Simulation summary

[r²SCAN+SOC] NbTi5 [Amm2], (110) surface, 7.8 Å thick (remark: doubtful: it includes the strain energy of another functional's geometry): surface energy = 2.06 J/m²
[DFT (PBEsol)] In4Mg5Pd4 [I4/m], (110) surface, 8.6 Å thick: surface energy = 0.79 J/m²
[DFT (LDA)] Al3Hf3Ir2Rh [P-62m], (10-10) surface, 18.6 Å thick (remark: doubtful: it includes the strain energy of another functional's geometry): surface energy = 2.64 J/m²
[PET-MAD-S 1.6 (machine-learned potential)] Au2SnSr3 [P4/mmm], (101) surface, 3.6 Å thick: surface energy = 0.77 J/m²
[MEAM (force field)] Co2Cr [Cmcm], (001) surface, 3.9 Å thick: surface energy = 1.77 J/m²
[DFT (PBEsol)] CaPt2Y [P4/mmm], (110) surface, 4.9 Å thick: surface energy = 0.97 J/m²
[DFT (r2SCAN)] Cd2Cs2Po2S [C2/m], (010) surface, 9.4 Å thick: surface energy = 0.27 J/m²
[BEEF-vdW] ScTe2 [Immm], (001) surface, 13.5 Å thick (remark: doubtful: it includes the strain energy of another functional's geometry): surface energy = 1.17 J/m²
[r²SCAN+rVV10+SOC] BrCa4IN2 [R-3m], (11-20) surface, 7.4 Å thick (remark: doubtful: it includes the strain energy of another functional's geometry): surface energy = 0.86 J/m²
[hybrid DFT (HSE06)] Cs3H2F [Immm], (001) surface, 13.0 Å film: surface energy = 0.20 J/m²
[hybrid DFT (HSE06)] N5Nb2Zr3 [C2/m], (100) surface, 18.4 Å thick (remark: doubtful: it includes the strain energy of another functional's geometry): surface energy = 2.50 J/m²
[PET-OMat-S (machine-learned potential)] InPd2Pu2 [P4/mbm], (101) surface, 5.2 Å thick (remark: not the ground state): surface energy = 1.00 J/m²